Computed values

r2SCAN+rVV10 with HSE06 band edges predicts that a film of cubic CdS(111)B on CaIn2P2(0001), lattice match 3 has a valence-band offset (CdS minus CaIn2P2) of -1.01 eV and a conduction-band offset (CdS minus CaIn2P2) of -0.0439 eV.
r2SCAN+rVV10 with HSE06 band edges gives a film of Cs2HgO2(001) on MgO(100) a valence-band offset (Cs2HgO2 minus MgO) of 1.90 eV and a conduction-band offset (Cs2HgO2 minus MgO) of -1.38 eV.
r2SCAN+rVV10 with HSE06 band edges predicts that a film of GdInO3(10-10) on cubic GaN(100) (remark: 4f levels left out) has a valence-band offset (GdInO3 minus GaN) of -1.18 eV and a conduction-band offset (GdInO3 minus GaN) of -0.641 eV.
r2SCAN+rVV10 with HSE06 band edges gives P63/mmc LiO(11-20) on Pm-3m SrTiO3(110) a valence-band offset (LiO minus SrTiO3) of -0.215 eV and a conduction-band offset (LiO minus SrTiO3) of 0.812 eV.
r2SCAN+rVV10 with HSE06 band edges predicts that a film of YScO3(001) on KTaO3(110) has a valence-band offset (YScO3 minus KTaO3) of 0.466 eV and a conduction-band offset (YScO3 minus KTaO3) of 3.34 eV.
r2SCAN+rVV10 with HSE06 band edges gives a film of tetragonal HfO2(001) on perovskite CaSnO3(010) a valence-band offset (HfO2 minus CaSnO3) of -0.0340 eV and a conduction-band offset (HfO2 minus CaSnO3) of 2.06 eV.
r2SCAN+rVV10 with HSE06 band edges predicts that a film of LaOCl(001) on InP(100) has a valence-band offset (LaOCl minus InP) of -2.76 eV and a conduction-band offset (LaOCl minus InP) of 1.46 eV.
r2SCAN+rVV10 with HSE06 band edges predicts that P4/nmm PbBrF(001) on C2/m Ga2O3(100) has a valence-band offset (PbBrF minus Ga2O3) of 0.307 eV and a conduction-band offset (PbBrF minus Ga2O3) of -0.599 eV.